{"compound": "RuAg", "space_group": "P4/mmm", "method": "WC", "electronic density of states near the Fermi level (within about 0.2 eV) [states/eV per atom]": 1.363, "⟨v_F⟩ [10⁵ m/s]": 3.768}
{"compound": "SrSn₂Sb₂", "space_group": "R3̄m", "system": "cell parameters taken from SrAl₂Sb₂", "method": "r2SCAN", "electronic density of states near the Fermi level (within about 0.2 eV) [states/eV per atom]": 0.310}
{"compound": "CrRh₄", "space_group": "I4/m", "system": "uniaxial strain ε = -1% along [100]", "method": "AM05+SOC", "electronic density of states near the Fermi level (within about 0.2 eV) [states/eV per atom]": 1.125, "maximum local spin moment [μ_B]": 1.891, "largest orbital moment magnitude on any atom [μ_B]": 0.017}
{"compound": "ordered Sr₀.₅Ca₀.₅Al", "space_group": "Amm2", "method": "HSE06", "electronic density of states near the Fermi level (within about 0.2 eV) [states/eV per atom]": 0.432, "⟨v_F⟩ [10⁵ m/s]": 6.268, "G_VRH [GPa]": 18.10, "E_Hill [GPa]": 44.30, "isotropic Poisson ratio (VRH)": 0.224, "polycrystalline longitudinal sound velocity [km/s]": 4.521}
{"compound": "CsCl-type TiCo", "method": "r2SCAN", "electronic density of states near the Fermi level (within about 0.2 eV) [states/eV per atom]": 0.597, "⟨v_F⟩ [10⁵ m/s]": 4.184, "near-E_F spin polarization [%]": 65.64, "maximum local spin moment [μ_B]": 1.376}
{"compound": "MgTaCo₂", "space_group": "P4/mmm", "system": "(001) plane strained biaxially by +0.8%", "method": "LDA", "electronic density of states near the Fermi level (within about 0.2 eV) [states/eV per atom]": 0.925, "⟨v_F⟩ [10⁵ m/s]": 2.538, "near-E_F spin polarization [%]": 6.71, "maximum local spin moment [μ_B]": 0.157}
{"compound": "NbVPd₂", "space_group": "P4/mmm", "system": "cell parameters taken from TaNbPd₂", "method": "AM05", "electronic density of states near the Fermi level (within about 0.2 eV) [states/eV per atom]": 0.976, "⟨v_F⟩ [10⁵ m/s]": 3.706}
{"compound": "Co2Sn3Pb", "space_group": "Fmm2", "system": "at 8 GPa", "method": "PBEsol", "electronic density of states near the Fermi level (within about 0.2 eV) [states/eV per atom]": 0.481}